First-principles data

Formula; Space group; Case; Theory; Remark; Result
La4Nb4W5O27; P-3c1; -; r²SCAN; -; "shear modulus 91 GPa; tensile modulus 234 GPa"
tetragonal Al2TeSe4; I4/m; -; HSE06+D3; -; calculated energy band gap 2.2 eV
orthorhombic La3Ti2Ge2Si2N11; Pba2; -; r²SCAN; -; "density 5.14 g/cc; decomposition energy ΔE_d (compound minus competing phases) 9 meV/atom; crystal binding energy relative to isolated atoms 5.85 eV/atom"
monoclinic Gd3Au5O12; C2/c; -; r²SCAN; -; V/N 13 Å^3/atom
tetragonal TiZnGe; P4/nmm; -; r²SCAN; -; formation energy from the elements -0.4 eV/atom
RaNiO3; P63/mmc; -; r2SCAN, from the elastic constants; -; "polycrystalline longitudinal sound velocity 4.21 km/s; polycrystalline transverse sound velocity 2.06 km/s; Debye temperature θ_D calculated from elastic constants 268 K"
tetragonal Lu2Pt2BiSb; I-42d; -; HSE06 with spin-orbit coupling; -; "HSE06+SOC band gap 0.00 eV; signed inversion gap at the HSE06 level (positive if normal, negative if inverted) -0.49 eV; HSE06 topological band gap 0.00 eV"
Cu2MnS2; C2; temperature: 300; Boltzmann equation in r2SCAN; without scattering by spins; "average κ_L at 300 K (BTE, r2SCAN) 1.17 W m⁻¹ K⁻¹; smallest principal value of the lattice thermal conductivity tensor at 300 K from the Boltzmann transport equation with r²SCAN 0.93 W m⁻¹ K⁻¹; ratio of maximum to minimum directional lattice thermal conductivity at 300 K from the Boltzmann transport equation with the r2SCAN functional 1.40"
tetragonal BaBi2; I4/mmm; -; r2SCAN, from the optical spectrum; -; conduction-electron plasma energy 5.81 eV
tetragonal Sc2Pd4SnGe; P4/mmm; -; GGA-PBEsol; -; bulk modulus B 145 GPa
orthorhombic ZnAlON(010) surface; Pca2_1; -; r²SCAN; -; γ_surf 1.1 J/m2
LiIn3AlGeSb3; Pmn21; -; r²SCAN; -; V/N 29 Å^3/atom